compound & system & functional & remark & thermodynamic threshold energy at 0 K [eV] \\
\hline
dissociative (e,2e) reaction of gas-phase TaFCl leading to neutral TaCl and the F⁺ ion & - & r2SCAN-D4//ωB97X-D3(BJ) & not checked against measurements; includes a large, rough spin-orbit shift; a ground state's spin is unsure & 24.51 \\
the gas-phase ion-pair formation e⁻ + GaH3(py) → GaH3⁻ + pyridine⁺ + e⁻ & py: pyridine & B2GP-PLYP-D3(BJ)//ωB97X-D3(BJ) & not checked against measurements & 9.91 \\
gas-phase dissociative electron attachment e⁻ + nPrOH → CH3CH2CHOH + H⁻ & parent molecule: 1-propanol & B2GP-PLYP-D3(BJ)//ωB97X-D3(BJ) & not checked against measurements & 3.42 \\
the gas-phase dissociative electron attachment e⁻ + TiF2(NMe2)2 → TiF2(NMe2)⁻ + NMe2 & - & B2GP-PLYP-D3(BJ)//ωB97X-D3(BJ) & not checked against measurements; a ground state's spin is unsure & 2.90 \\
gas-phase dissociative electron attachment e⁻ + GaMe(CF3) → GaMe + CF3⁻ & - & CCSD(T)//ωB97X-D3(BJ) & not checked against measurements & -0.36 \\
gas-phase ion-pair formation e⁻ + GeCl3(StBu) → GeCl2(StBu)⁺ + Cl⁻ + e⁻ & - & r2SCAN-D4//ωB97X-D3(BJ) & not checked against measurements & 7.50 \\
Cl⁻ formation from gaseous AsOCl2 by electron-induced ion-pair dissociation, leaving AsOCl⁺ & - & PBE0-D3(BJ)//ωB97X-D3(BJ) & not checked against measurements & 8.54 \\
gas-phase ion-pair formation e⁻ + AlH2(hmds) → AlH(hmds)⁺ (rearranged) + H⁻ + e⁻ & hmds: bis(trimethylsilyl)amido & r2SCAN-D4//ωB97X-D3(BJ) & not checked against measurements & 8.38 \\
gas-phase DEA reaction ZrHF3 + e⁻ → ZrF3⁻ + H & - & ωB97M-V//ωB97X-D3(BJ) & not checked against measurements & 2.15 \\
gas-phase dissociative electron attachment e⁻ + Ti(NMe2)2 → Ti(NMe2)⁻ + NMe2 & - & r2SCAN-D4//ωB97X-D3(BJ) & not checked against measurements & 3.00 \\
the gas-phase dissociative electron attachment e⁻ + AlH2(NEt2) → AlH(NEt2) + H⁻ & - & B2GP-PLYP-D3(BJ)//ωB97X-D3(BJ) & not checked against measurements & 3.06 \\
gas-phase dissociative ionization e⁻ + Zn(OMe) → Zn⁺ + OCH3 + 2 e⁻ & - & ωB97M-V//ωB97X-D3(BJ) & not checked against measurements & 10.50 \\
gas-phase dissociative electron attachment e⁻ + ZrPhCl3 → ZrCl3⁻ + Ph & - & r2SCAN-D4//ωB97X-D3(BJ) & not checked against measurements; a ground state's spin is unsure & 1.97 \\
gas-phase dissociative electron attachment e⁻ + In(vinyl)2 → In(vinyl) + C2H3⁻ & - & B2GP-PLYP-D3(BJ)//ωB97X-D3(BJ) & not checked against measurements & 0.75 \\
dissociative electron capture by gaseous V(NH2)4 to form the V(NH2)3⁻ anion and neutral NH2 & - & PBE0-D3(BJ)//ωB97X-D3(BJ) & not checked against measurements & 2.75 \\
gas-phase dissociative ionization e⁻ + SnH2(iPr) → SnH2⁺ (as loosely held pieces) + iPr + 2 e⁻ & - & ωB97M-V//ωB97X-D3(BJ) & not checked against measurements & 9.10 \\